{"compound": "Zn-Zr co-doped h-BN-like AlN (8.33% Zn, 8.33% Zr of cation sites), constrained to be planar", "system": "epitaxially strained to the (0001) plane of the wurtzite phase at -2% biaxial strain, single Al40Zn4Zr4N48 SQS", "method": "r2SCAN+rVV10", "volume per cation [Å^3]": 19.53, "c/a axial ratio": 1.512, "average in-plane stress (positive = tensile, negative = compressive) [GPa]": -41.4}
{"compound": "SiI3N(C(CH3)(NCH3))(CH3)(ads) → Me-amd(ads) + SiI3(ads) on NiSi(010) with Ni/Si termination (axes b < a < c)", "system": "Me-amd: N,N'-dimethylacetamidinate", "method": "RPBE//rev-vdW-DF2", "remark": "not checked against measurements; a lower, chelated state may have been missed; an adsorbate has partly split; may include a sideways shift of the top layer, which this method favours", "ΔE of reaction with adsorbates at infinite separation [eV]": -1.15}